CaAuInGa in Cmc21, no. 36, (010)-oriented surface, 15.8 Å thick layer
functional: GGA-PBEsol
work function: 3.21 eV

TaTi2SiC4 in P3m1, no. 156, (11-20)-oriented surface, 8.2 Å thick layer
functional: HSE
work function: 3.49 eV

La2SnO in P4/nmm, no. 129, (001)-oriented surface, 9.2 Å thick layer
functional: GGA-PBEsol
work function: 3.25 eV

BaTiPt in P4/nmm, no. 129, (100)-oriented surface, 11.3 Å thick layer
functional: GGA-PBEsol
work function: 2.82 eV

TaCu5, thin (101)-oriented layer, t_film ≈ 10 Å, surface ∥ parent {301}_tet, Ag replacing the outermost Cu
functional: HSE
work function: 4.33 eV

YMnFeSi2 in I-4m2, (100) surface, 5.8 Å film
functional: HSE
remark: doubtful
work function: 3.93 eV

Ta2Nb, (10-10) film, about 12 Å thick ({211} on the underlying cubic axes), with V for the outermost Ta
functional: r²SCAN
remark: doubtful
work function: 3.98 eV

NbPt6Ni2, thin (100)-oriented layer, film thickness ~11 Å, plane indexed on the ordered lattice, Au replacing the outermost Pt atoms
functional: r²SCAN
work function: 4.85 eV

TiMn2Pt3 in Cmmm, no. 65, (010)-oriented surface, 11.8 Å thick layer
functional: DFT-LDA
remark: not the ground state
work function: 4.51 eV

Au2AgAl in P4/mmm, (110) surface, 6.6 Å film
functional: SOGGA
work function: 4.59 eV

La2AgSn2, thin (100)-oriented layer, film thickness ~8 Å, plane indexed on the ordered lattice, Y replacing the outermost La atoms
functional: v2-sregTM
work function: 3.32 eV

LaIr2In2 in I4/mmm, no. 139, (100)-oriented surface, 4.3 Å thick layer
functional: vdW-DF-cx
remark: doubtful
work function: 3.56 eV

ZrRhGa in P-62m, no. 189, (10-10)-oriented surface, 18.7 Å thick layer
functional: r2SCAN+SOC
work function: 4.02 eV

Co3Pt3Ni2 in Immm, no. 71, (100)-oriented surface, 7.3 Å thick layer
functional: HSE
work function: 4.62 eV

Li2CdTl in F-43m, no. 216, (110)-oriented surface, 4.8 Å thick layer
functional: r2SCAN+D4
remark: doubtful
work function: 3.72 eV

SrPdAl3 in I4mm, no. 107, (100)-oriented surface, 10.8 Å thick layer
functional: r²SCAN
work function: 3.77 eV